Calculated properties

Compound & Case & Method & Bader charge of Ru (ground state) [e] & Bader charge of Ru (with the core hole, counting its charge) [e] \\
\hline
adsorbate-free Ru(0001) & surface Ru atom (bonded to 9 Ru, and to N of the adsorbate; 0.1 Å above the adsorbate-free surface's top heavy atom; one of 2 alike) beside intact adsorbed NH2, coverage 0.99 per nm² & r2SCAN on r2SCAN+rVV10 geometries & 0.14 & -0.16 \\